| Crystal | Space group | Theory | Remark | Energy difference ΔE with respect to the I-42m phase [meV atom⁻¹] |
|---|---|---|---|---|
| Cu2 S4 Ti1 Zn1 | Pmn2<sub>1</sub> | DFT-PBE | doubtful: it includes the strain energy of another functional's geometry | 1.39 |
| Ba1 O6 Sr1 Zr2 | Cmmm | SevenNet-0 (machine-learned potential) | - | 7.30 |